1. intermetallic RuCoAl in No. 63, (0 0 1) face, 8.5 Å thick film: PBEsol electronic density of states near the Fermi level (within about 0.2 eV) 1.143 states/eV per atom, electron spin polarization in an energy window around EF -28.00 %, largest single-site spin moment (m_max) 1.612 μ_B
2. Co (cobalt) in No. 225, (1 1 1) face, 12.2 Å thick film: optB88-vdW electronic density of states near the Fermi level (within about 0.2 eV) 1.004 states/eV per atom, electron spin polarization in an energy window around EF -69.44 %, largest single-site spin moment (m_max) 1.693 μ_B
3. ordered Ba0.5Sr0.5 in No. 65, (0 1 0) face, 6.7 Å thick film: PBEsol electronic density of states near the Fermi level (within about 0.2 eV) 1.387 states/eV per atom
4. intermetallic AgAl in No. 187, (11-20) face, 10.2 Å thick film: PBEsol electronic density of states near the Fermi level (within about 0.2 eV) 0.284 states/eV per atom